* cubic Cu in #225, Ti_Cu + H_i defect complex, 108-atom host supercell: RPBE on rescaled r²SCAN geometries (remark: not checked against measurements; only an order of magnitude, with no vibrational entropy) log₁₀ K_pair at 100 °C (dilute-limit equilibrium ratio of pair concentration to the product of isolated-solute concentrations, all per host atom) 2.7, log₁₀ K_pair at 400 °C (dilute-limit equilibrium ratio of pair concentration to the product of isolated-solute concentrations, all per host atom) 2.1
* cubic Al in #225, Cu_Al + B_i defect complex, 108-atom host supercell: r2SCAN (remark: not checked against measurements; may not be converged with the k-mesh; only an order of magnitude, with no vibrational entropy) log₁₀ K_pair at 100 °C (dilute-limit equilibrium ratio of pair concentration to the product of isolated-solute concentrations, all per host atom) 2.0, log₁₀ K_pair at 400 °C (dilute-limit equilibrium ratio of pair concentration to the product of isolated-solute concentrations, all per host atom) 1.8